Calculated properties

Q: What does DFT-r2SCAN give for an H atom (neighbours In at 1.86 Å (which has 4 O), In at 1.96 Å (5 O); nearest O at 2.39 and 2.57 Å) at interstitial H (charge -1; as H on metal; nearest metals In at 1.9 Å, In at 2.0 Å, Ga at 2.7 Å, In at 3.1 Å and Zn at 3.2 Å) in amorphous mixed oxide of indium, gallium and zinc in the atomic proportions 2:3:1 (remark: such values missed their lab check, which had only other elements; a learned potential made the glass; usually not the lowest form at this charge; includes a lasting rearrangement of the glass)?
A: The nuclear quadrupole coupling constant C_Q of ²H is 0.064 MHz and the EFG tensor asymmetry is 0.05.

Task: estimate the ωB97M-V//ωB97X-D3(BJ) result for the gas-phase dissociation IrCp(CO)(thf)⁺ → IrCp(thf) + CO⁺ (thf: tetrahydrofuran) (remark: not checked against measurements; a ground state's spin is unsure).
Answer: energy change on dissociation at 0 K 11.10 eV

Task: estimate the RPBE//rev-vdW-DF2 result for the reaction SiH2Cl2* → SiH2Cl* + Cl* on Si-terminated CoSi2(111) precovered with 3.6 CO per nm² (1.12 nm² cell) (remark: not checked against measurements).
Answer: energy change of the surface reaction, each species adsorbed on its own -0.08 eV

Q: What does LAK on r2SCAN geometries give for an O atom (bonded to 4 In; 2.40 Å from the defect) at an O vacancy (charge +2; the missing O was bonded to 4 In; nearest metals In at 2.2 Å, In at 2.3 Å, In at 2.4 Å, In at 2.8 Å and Zn at 3.2 Å) in amorphous InZnO_x (In/Zn = 1/1) (remark: such values missed their lab check; a learned potential made the glass)?
A: The oxygen-17 quadrupolar coupling C_Q is 0.73 MHz.

Q: What does HISS give for an N vacancy with added H near the interface of Si2N2O on Si(001) (0.2 Å into the Si from interface 1) (remark: one site in one model; the defect moves or rebonds away from this site; includes a wider rearrangement of the stack; not checked against measurements)?
A: The energy change on passivation, with atoms exchanged with H2 molecules and the Fermi level at the centre of the silicon band gap (negative if energy is released) is -0.76 eV.

Task: estimate the r2SCAN on HSE06 geometries result for an Ag dopant on a Zr site in monoclinic ZrO2 [#14] (charge 0, spin 1/2, about C1 symmetry, nucleus: O with 2 Zr at 2.08 to 2.12 Å and 1 O at 2.36 Å, with the most spin) (remark: a lower, rearranged state exists).
Answer: ¹⁷O CQ -12.1 MHz and ∫(ρ↑ − ρ↓) dV over the atom's Voronoi cell 0.730 electrons

Q: What does HSE06-D3(BJ)//r2SCAN+rVV10 give for the reaction SbCl3(g) → SbCl2* + Cl* (dissociative adsorption; SbCl2 goes to the Si rest atom and Cl to the Si adatom) at an adatom and the nearest rest atom (bare Si and bare Si) on clean Si(111)-2×2 with adatoms (1.54 nm² cell) (remark: r2SCAN+rVV10 missed its lab check on barriers; other bonds change too)?
A: The reverse activation energy is 1.27 eV.

Task: estimate the optB88-vdW//rev-vdW-DF2 result for the reaction NiCp(NO)* → Ni(Cp)* + NO* on Al/Ni-terminated NiAl(110) precovered with 3.0 (Cp) per nm² (lateral cell area: 1.64 nm²) (remark: the same calculation in rev-vdW-DF2 missed its lab check on clean surfaces' barriers).
Answer: activation energy (Ea) relative to the adsorbed reactant state 0.87 eV